Computed values

[the study of doping limits (r²SCAN+rVV10, against HSE06's band edges)] thallium indium diselenide [P6₃/mmc]: lowest Fermi level attainable by p-type doping, referenced to the VBM = -0.61 eV, n-type doping limit below the CBM = -0.68 eV